NaNiO6I (P312), neutral native Ni interstitial, 27-atom cell by r²SCAN => largest displacement magnitude among host-lattice atoms 0.264 Å
Ir4Al, (100) film, about 9 Å thick ({310} on the underlying cubic axes), with Pt for the outermost Ir by PBEsol => electronic DOS in a window of about ±0.2 eV centered on the Fermi energy 0.853 states/eV per atom
MgFe6Ge6 (P6/mmm), neutral Ge vacancy (site 2 of 3), 39-atom cell by HSE06 => electronic DOS in a window of about ±0.4 eV centered on the Fermi energy 0.352 states/eV per atom, DOS spin polarization near EF -30.68 %, total spin moment ms of the cell 47.68 μB, maximum local spin moment 2.952 μB
ordered Mg0.25Zn0.5Hg0.25Se0.5Te0.5 (Pm) by PBEsol => mean bond length at the Zn site for 4-fold coordination 2.570 Å, mean bond length at the Mg site for 4-fold coordination 2.658 Å